| compound | symmetry | method | result |
|---|---|---|---|
| Ir2FeGa | I4/mmm | r2SCAN | electrons per atom (filled shells, Ir 5d) 8.1; band centre from the Fermi level (filled shells, Ir 5d) -3.68 eV; electrons per atom (filled shells, Fe 3d) 6.4; band centre from the Fermi level (filled shells, Fe 3d) -4.43 eV; electrons per atom (filled shells, Ga 4s) 1.2; band centre from the Fermi level (filled shells, Ga 4s) -8.58 eV |
| Ge2N2O | Cmc21 | r2SCAN | electrons per atom (filled shells, Ge 4s) 0.7; band centre from the valence band top (filled shells, Ge 4s) -9.48 eV; electrons per atom (filled shells, Ge 4p) 1.1; band centre from the valence band top (filled shells, Ge 4p) -4.41 eV; electrons per atom (filled shells, O 2p) 5.0; band centre from the valence band top (filled shells, O 2p) -2.80 eV |
| CaAgAl | P-6m2 | r2SCAN | electrons per atom (filled shells, Ag 4d) 9.8; band centre from the Fermi level (filled shells, Ag 4d) -5.08 eV; electrons per atom (filled shells, Al 3p) 2.9; band centre from the Fermi level (filled shells, Al 3p) -1.66 eV |
| Bi2Rb2SSc2 | I4/mmm | r2SCAN+rVV10 | electrons per atom (filled shells, Rb 4p) 6.0; band centre from the Fermi level (filled shells, Rb 4p) -12.21 eV; electrons per atom (filled shells, Sc 3d) 1.7; band centre from the Fermi level (filled shells, Sc 3d) -2.53 eV; electrons per atom (filled shells, Bi 6s) 1.8; band centre from the Fermi level (filled shells, Bi 6s) -10.20 eV |
| Sr2LaRuO6 | C2/m | r2SCAN | electrons per atom (filled shells, O 2p) 5.0; band centre from the valence band top (filled shells, O 2p) -2.36 eV |
| K2Mn2O9Si3 | Pc | r2SCAN+U | electrons per atom (filled shells, O 2p) 5.2; band centre from the valence band top (filled shells, O 2p) -4.04 eV |
| In3Se6Sn | P21/m | r2SCAN+rVV10 | electrons per atom (filled shells, Se 4p) 4.5; band centre from the Fermi level (filled shells, Se 4p) -2.51 eV |
| F4LiTl3 | Pmn21 | r2SCAN | electrons per atom (filled shells, Tl 6s) 1.7; band centre from the valence band top (filled shells, Tl 6s) -2.68 eV; electrons per atom (filled shells, Tl 6p) 0.6; band centre from the valence band top (filled shells, Tl 6p) -2.76 eV; electrons per atom (filled shells, F 2p) 5.7; band centre from the valence band top (filled shells, F 2p) -2.61 eV |
| AgPd2Se3 | P-3m1 | r2SCAN | electrons per atom (filled shells, Ag 4d) 9.9; band centre from the Fermi level (filled shells, Ag 4d) -3.47 eV; electrons per atom (filled shells, Pd 4d) 8.9; band centre from the Fermi level (filled shells, Pd 4d) -2.90 eV; electrons per atom (filled shells, Se 4p) 4.4; band centre from the Fermi level (filled shells, Se 4p) -2.89 eV |
| Br4Cl2K2Zr | C2/m | r2SCAN+rVV10 | electrons per atom (filled shells, K 3p) 6.0; band centre from the valence band top (filled shells, K 3p) -12.12 eV; electrons per atom (filled shells, Zr 4d) 2.5; electrons per atom (filled shells, Br 4p) 5.5; band centre from the valence band top (filled shells, Br 4p) -1.35 eV; electrons per atom (filled shells, Cl 3p) 5.5 |
| BaO2Zn | Pnma | r2SCAN | electrons per atom (filled shells, Ba 5p) 5.9; band centre from the valence band top (filled shells, Ba 5p) -10.76 eV; electrons per atom (filled shells, Zn 3d) 9.9; band centre from the valence band top (filled shells, Zn 3d) -4.80 eV; electrons per atom (filled shells, O 2p) 5.4; band centre from the valence band top (filled shells, O 2p) -1.57 eV |
| Cd(NH3)2Br2 | C2/m | r2SCAN+rVV10 | electrons per atom (filled shells, Cd 4d) 10; band centre from the valence band top (filled shells, Cd 4d) -6.61 eV; electrons per atom (filled shells, N 2p) 4.4; band centre from the valence band top (filled shells, N 2p) -5.18 eV; electrons per atom (filled shells, H 1s) 0.4; band centre from the valence band top (filled shells, H 1s) -6.35 eV |